Computed values

Q: What does HSE06 give for SrLu2Se4 (Pnma)?
A: The calculated bandgap energy is 2.17 eV.

Task: estimate the r2SCAN result for Na2Sn(OH)6 (sodium stannate trihydrate) (R-3).
Answer: calculated bandgap energy 4.20 eV

Q: What does HSE06 give for Ca3C3Se (P-6m2)?
A: The calculated bandgap energy is 1.93 eV.

Task: estimate the HSE06 result for Cu2CdSiO4 (I-42m).
Answer: calculated bandgap energy 0.50 eV

Task: estimate the HSE06 result for Ca5YWO5NF6 (P1).
Answer: calculated bandgap energy 4.66 eV

Task: estimate the HSE06 with spin-orbit coupling result for Li2AgSb (Cmcm).
Answer: calculated bandgap energy 0.58 eV

Q: What does r2SCAN give for Nb5C6 (Cmmm)?
A: The calculated bandgap energy is 0.00 eV.

Task: estimate the r2SCAN+rVV10 result for MoHg7As6P7 (R3).
Answer: calculated bandgap energy 0.16 eV

Task: estimate the HSE06 result for BeAu2O4 (P4/nmm).
Answer: calculated bandgap energy 3.05 eV

Task: estimate the HSE06 result for α-sodium disilicate.
Answer: calculated bandgap energy 6.32 eV

Q: What does HSE06 give for Ba5O(O2)4 (C2/m)?
A: The calculated bandgap energy is 3.80 eV.

Q: What does HSE06 give for CsLiAl4Sb2Te4 (I-4m2)?
A: The calculated bandgap energy is 1.78 eV.

Task: estimate the r2SCAN result for ZnGa23Nb5PO48 (P1).
Answer: calculated bandgap energy 0.79 eV

Task: estimate the HSE06 result for Ba9MnSn9Ge8 (R3m).
Answer: calculated bandgap energy 0.15 eV

Task: estimate the r2SCAN+rVV10 result for KBaHgSeSF (Pmmn).
Answer: calculated bandgap energy 1.19 eV

Task: estimate the HSE06 result for Na16Li4H2(CH3)(CN2)8(NH2) (P1).
Answer: calculated bandgap energy 4.92 eV